When the reaction GeH3* → GeH2* + H* (decomposition of an adsorbed fragment; the group's H moves to a surface Si atom that is two bonds from its site) at the two atoms of one dimer (Si-GeH3 and Si-H) on Si(001)-(2×1), otherwise clean, 1 subsurface Ge atom under the site (2.36 nm² supercell) is calculated with r²SCAN+rVV10, the R(H-Si) in the transition-state geometry, new bond is 1.56 Å, the TS bond length of the Ge–H bond that is cleaved is 2.13 Å and the lower bound on ν‡ (imaginary mode, absolute value) is 238 cm^-1.